First-principles data

## Rb2TeO4 [I4/mmm]
PET-OMat-S (machine-learned potential) results
frequency of the lowest Γ-point optical mode (negative values denote imaginary frequencies): 88.45 cm⁻¹

## Ba$_{3}$MgSe$_{4}$ [Pm-3m, No. 221]
WC results
remark: doubtful: it includes the strain energy of another functional's geometry
enthalpy of mixing ΔH$_{mix}$ from the Fm-3m end members MgSe and BaSe: 179.9 meV/atom